Simulation summary

When Cd₂HgS₂Te (space group Imm2) is calculated with Stillinger-Weber (force field), the G_H is 27.39 GPa, the modulus of elasticity (Hill average) is 70.42 GPa, the Poisson's ratio from the Hill-averaged bulk and shear moduli is 0.285, the speed of sound (longitudinal, polycrystalline) is 3.835 km s⁻¹, the v_t (polycrystal) is 2.102 km s⁻¹ and the Debye temperature from elastic wave velocities is 231.0 K.

We ran PBEsol on AuGeSb (space group P2₁3) and found that its G_H is 29.64 GPa, its modulus of elasticity (Hill average) is 80.30 GPa, its C11 is 164.4 GPa, its C12 is 55.84 GPa, its C44 is 19.30 GPa and its Poisson's ratio from the Hill-averaged bulk and shear moduli is 0.354.

We ran PET-OMat-S (machine-learned potential) on MgNi2In (space group P4/mmm) and found that its G_H is 37.00 GPa, its modulus of elasticity (Hill average) is 99.54 GPa, its ΔE relative to Fm3̄m is 16.24 meV per atom, its Poisson's ratio from the Hill-averaged bulk and shear moduli is 0.345, its speed of sound (longitudinal, polycrystalline) is 4.655 km s⁻¹ and its v_t (polycrystal) is 2.263 km s⁻¹.

When Al3GaS6 (space group P1) is calculated with PET-OMat-S+D3(BJ) (machine-learned potential), the G_H is 28.02 GPa, the modulus of elasticity (Hill average) is 67.88 GPa, the Γ-point frequency of the computational cell's topmost phonon branch is 502.8 cm^-1, the energy relative to the composition-weighted average of Ga₂S₃ and Al₂S₃ in their Cc forms is 1.771 meV per atom, the Poisson's ratio from the Hill-averaged bulk and shear moduli is 0.211 and the speed of sound (longitudinal, polycrystalline) is 5.314 km s⁻¹.

We ran PET-MAD-S 1.6+D3(BJ) (machine-learned potential) on NaInH₄ (space group Cmcm) and found that its G_H is 6.74 GPa, its modulus of elasticity (Hill average) is 17.27 GPa, its Poisson's ratio from the Hill-averaged bulk and shear moduli is 0.281, its speed of sound (longitudinal, polycrystalline) is 2.886 km s⁻¹, its v_t (polycrystal) is 1.592 km s⁻¹ and its Debye temperature from elastic wave velocities is 215.3 K.

When LuAl (space group Pm-3m) is calculated with SevenNet-l3i5 (machine-learned potential), the G_H is 13.98 GPa, the modulus of elasticity (Hill average) is 39.23 GPa, the C11 is 71.57 GPa, the C12 is 65.70 GPa, the C44 is 33.82 GPa and the Poisson's ratio from the Hill-averaged bulk and shear moduli is 0.403.

When BaCaPbBi (space group Pmmm) is calculated with PET-OMAD-S (machine-learned potential), the G_H is 18.65 GPa, the modulus of elasticity (Hill average) is 46.51 GPa, the Poisson's ratio from the Hill-averaged bulk and shear moduli is 0.247, the speed of sound (longitudinal, polycrystalline) is 2.740 km s⁻¹, the v_t (polycrystal) is 1.589 km s⁻¹ and the Debye temperature from elastic wave velocities is 163.1 K.

We ran PBEsol on Rb₂SeSO₅ (space group P1) and found that its G_H is 6.36 GPa, its modulus of elasticity (Hill average) is 16.78 GPa, its Poisson's ratio from the Hill-averaged bulk and shear moduli is 0.320, its speed of sound (longitudinal, polycrystalline) is 2.740 km s⁻¹ and its v_t (polycrystal) is 1.409 km s⁻¹.

We ran PET-OMAD-S (machine-learned potential) on CsKNaAu3Bi2 (space group R3m) and found that its G_H is 8.56 GPa, its modulus of elasticity (Hill average) is 22.27 GPa, its Γ-point frequency of the computational cell's topmost phonon branch is 166.9 cm^-1, its energy relative to the composition-weighted average of CsNa₂Au₃Bi₂ and CsK₂Au₃Bi₂ in their R3̄m forms is 11.09 meV per atom, its Poisson's ratio from the Hill-averaged bulk and shear moduli is 0.300 and its speed of sound (longitudinal, polycrystalline) is 1.900 km s⁻¹.

When Hg2Zn3S3Se2 (space group R3m) is calculated with PET-OMat-S (machine-learned potential), the G_H is 22.08 GPa, the modulus of elasticity (Hill average) is 58.33 GPa, the C11 is 79.75 GPa, the C12 is 39.99 GPa, the C13 is 35.59 GPa and the C33 is 109.0 GPa.

We ran PBEsol on NaAgAsCl₆ (space group C2) and found that its G_H is 5.78 GPa, its modulus of elasticity (Hill average) is 15.46 GPa, its Poisson's ratio from the Hill-averaged bulk and shear moduli is 0.337, its speed of sound (longitudinal, polycrystalline) is 2.772 km s⁻¹, its v_t (polycrystal) is 1.374 km s⁻¹ and its Debye temperature from elastic wave velocities is 156.6 K.

When Mg₅OTe₄ (space group I4̄m2) is calculated with MACE-MPA-0 (machine-learned potential), the G_H is 13.84 GPa, the modulus of elasticity (Hill average) is 37.18 GPa, the C11 is 67.59 GPa, the C12 is 28.72 GPa, the C13 is 29.29 GPa and the C33 is 49.21 GPa.

When ZnHfO3 (space group R-3) is calculated with MACE-MPA-0 (machine-learned potential), the G_H is 24.77 GPa, the modulus of elasticity (Hill average) is 70.52 GPa, the C11 is 268.1 GPa, the C12 is 148.3 GPa, the C13 is 89.87 GPa and the C33 is 212.3 GPa.

We ran HSE06 on Na₅InO₄ (space group C2/m) and found that its G_H is 26.21 GPa, its modulus of elasticity (Hill average) is 67.69 GPa, its Γ-point frequency of the computational cell's topmost phonon branch is 535.7 cm^-1, its Poisson's ratio from the Hill-averaged bulk and shear moduli is 0.291, its speed of sound (longitudinal, polycrystalline) is 5.315 km s⁻¹ and its v_t (polycrystal) is 2.885 km s⁻¹.

We ran PET-OMAD-S (machine-learned potential) on MgNbPd₆ (space group P4/mmm) and found that its G_H is 78.79 GPa, its modulus of elasticity (Hill average) is 204.3 GPa, its C11 is 247.8 GPa, its C12 is 129.5 GPa, its C13 is 130.4 GPa and its C33 is 230.9 GPa.

When NaPbIrH₆ (space group F4̄3m) is calculated with PBEsol, the G_H is 16.07 GPa, the modulus of elasticity (Hill average) is 42.95 GPa, the C11 is 71.15 GPa, the C12 is 29.93 GPa and the C44 is 13.60 GPa.